Computed values

WNbC2 (Imm2)
functional: PBEsol
e-ph coupling constant: 0.574
conduction-electron mean free path at 300 K: 4.107 nm